Simulation summary

1. Zr2FeIr3 (space group R-3m): r2SCAN with spin–orbit coupling magnetocrystalline anisotropy constant 7.33 MJ/m³, anisotropy energy E<sub>ani</sub> 4.5 meV per magnetic atom
2. Gd(SO<sub>4</sub>)F (space group Pnma, no. 62): r2SCAN max. atomic-sphere spin moment m<sub>s</sub> 6.85 μ_B, stabilization energy of the best altermagnetic state over the best competing magnetic state 0.0 meV per magnetic atom
3. CeCmPo<sub>6</sub> (space group Amm2, no. 38): r2SCAN+rVV10 Ce spin moment magnitude (with SOC) 1.00 μ_B, absolute local spin moment on curium including SOC 6.77 μ_B
4. Ta3Ge (space group I-4): r2SCAN ΔH<sub>f</sub> -0.31 eV/atom
5. Zr<sub>5</sub>Fe (space group C2/m, no. 12): r2SCAN ΔH<sub>f</sub> 0.04 eV/atom
6. Tl<sub>3</sub>F<sub>4</sub> (space group R-3m, no. 166): r2SCAN average Bader charge of Tl 1.03 e, average Bader charge of F -0.77 e
7. Ag<sub>8</sub>In (space group I4/mmm, no. 139): r2SCAN average Bader charge of Ag -0.06 e, average Bader charge of In 0.46 e
8. Sr<sub>2</sub>MgAg<sub>3</sub> (space group Fmmm, no. 69): r2SCAN average Bader charge of Sr 1.35 e, average Bader charge of Mg 0.90 e, average Bader charge of Ag -1.20 e
9. CsCuRhBr<sub>6</sub> (space group C2, no. 5): r2SCAN+rVV10 shortest Cu–Br bond length 2.43 Å, shortest Rh–Br bond length 2.47 Å, shortest Cs–Br bond length 3.54 Å
10. MgFe<sub>2</sub>O<sub>4</sub> (space group Fd-3m, no. 227): r2SCAN+U principal component of the electric field gradient at the oxygen site -0.66 ×10²¹ V/m², η<sub>Q</sub>(O) 0.48, unsigned quadrupole coupling constant (QCC) of O 0.410 MHz, frequency of the uppermost O NQR line 0.118 MHz
11. BiSb<sub>11</sub> (space group Cm, no. 8): r2SCAN+rVV10 N(E<sub>F</sub>) with SOC 0.04 per eV per atom
12. ZnIn<sub>2</sub>Te<sub>2</sub>S<sub>2</sub> (space group P1, no. 1): r2SCAN+rVV10 bulk elastic modulus 37 GPa